Simulation summary

PET-MAD-S 1.6+D3(BJ) (machine-learned potential) gives MgBeSe2 (I-42d) a shear modulus (Hill average) of 29.83 GPa, a Young's modulus (Hill average) of 77.00 GPa, an elastic constant C11 of 93.27 GPa, an elastic constant C12 of 46.10 GPa, an elastic constant C13 of 49.57 GPa and an elastic constant C33 of 76.62 GPa. SevenNet-l3i5 (machine-learned potential) predicts that AlInTi₃Zn (I4/mmm, No. 139) has a shear modulus (Hill average) of 34.43 GPa, a Young's modulus (Hill average) of 93.93 GPa, a highest zone-centre vibration of the computed cell of 256.6 cm⁻¹, an energy of mixing from Ti3ZnAl2 and Ti3ZnIn2 in the P4/mmm structure of 7.614 meV/atom, a Poisson's ratio (Hill average) of 0.364 and a longitudinal speed of sound in a polycrystal of 5.305 km/s. Stillinger-Weber (force field) predicts that ordered Cd₀.₂₅Zn₀.₇₅Se₀.₅Te₀.₅ (Cm, No. 8) has a shear modulus (Hill average) of 28.54 GPa, a Young's modulus (Hill average) of 74.50 GPa, a Poisson's ratio (Hill average) of 0.305, a longitudinal speed of sound in a polycrystal of 4.264 km/s, a transverse speed of sound in a polycrystal of 2.259 km/s and an elastic Debye temperature of 251.2 K. SevenNet-l3i5 (machine-learned potential) predicts that AgHg2GaSe4 (I-42m) has a shear modulus (Hill average) of 13.36 GPa, a Young's modulus (Hill average) of 36.45 GPa, an elastic constant C11 of 57.32 GPa, an elastic constant C12 of 40.06 GPa, an elastic constant C13 of 39.19 GPa and an elastic constant C33 of 52.80 GPa. PET-MAD-S 1.6 (machine-learned potential) gives ordered Sn₀.₅Ge₀.₄Si₀.₁ (Imm2, No. 44) a shear modulus (Hill average) of 26.12 GPa, a Young's modulus (Hill average) of 67.01 GPa, a Poisson's ratio (Hill average) of 0.283, a Vickers hardness (empirical estimate) of 3.944 GPa, a longitudinal speed of sound in a polycrystal of 4.030 km/s and a transverse speed of sound in a polycrystal of 2.219 km/s. DFT (PBEsol) gives Fr2MoCuI6 (Fm-3m) (remark: not the ground state) a shear modulus (Hill average) of 8.26 GPa, a Young's modulus (Hill average) of 22.58 GPa, an elastic constant C11 of 32.97 GPa, an elastic constant C12 of 26.11 GPa, an elastic constant C44 of 14.67 GPa and a largest spin moment on one atom of 2.393 μB. PET-OMat-S+D3(BJ) (machine-learned potential) predicts that CdGaAlSeS2Te (P1) has a shear modulus (Hill average) of 19.94 GPa, a Young's modulus (Hill average) of 51.01 GPa, a Poisson's ratio (Hill average) of 0.279, a longitudinal speed of sound in a polycrystal of 3.806 km/s, a transverse speed of sound in a polycrystal of 2.108 km/s and an elastic Debye temperature of 238.0 K. PET-OMat-S (machine-learned potential) gives BaSe₄Tl₂ (Cccm, No. 66) a shear modulus (Hill average) of 11.21 GPa, a Young's modulus (Hill average) of 28.82 GPa, a Poisson's ratio (Hill average) of 0.285, a longitudinal speed of sound in a polycrystal of 2.492 km/s, a transverse speed of sound in a polycrystal of 1.365 km/s and an elastic Debye temperature of 139.9 K. DFT (PBEsol) gives RbInO2 (R-3m) a shear modulus (Hill average) of 48.37 GPa, a Young's modulus (Hill average) of 124.0 GPa, an elastic constant C11 of 175.4 GPa, an elastic constant C12 of 71.40 GPa and an elastic constant C13 of 47.96 GPa. PET-OMat-S (machine-learned potential) predicts that Al₂Co (P6̄2m, No. 189) has a shear modulus (Hill average) of 65.46 GPa, a Young's modulus (Hill average) of 169.2 GPa, an elastic constant C11 of 242.2 GPa, an elastic constant C12 of 110.8 GPa, an elastic constant C13 of 84.32 GPa and an elastic constant C33 of 192.9 GPa. PET-OMat-S (machine-learned potential) gives BeSe₃Te₂Zn₄ (Imm2, No. 44) a shear modulus (Hill average) of 27.76 GPa, a Young's modulus (Hill average) of 70.81 GPa, a Poisson's ratio (Hill average) of 0.276, a longitudinal speed of sound in a polycrystal of 4.168 km/s, a transverse speed of sound in a polycrystal of 2.320 km/s and an elastic Debye temperature of 264.6 K. DFT (PBEsol) predicts that B₂GaP₂Sb (P3m1, No. 156) has a shear modulus (Hill average) of 81.17 GPa, a Young's modulus (Hill average) of 195.0 GPa, an elastic constant C11 of 218.1 GPa, an elastic constant C12 of 54.04 GPa, an elastic constant C13 of 43.68 GPa and an elastic constant C33 of 262.0 GPa.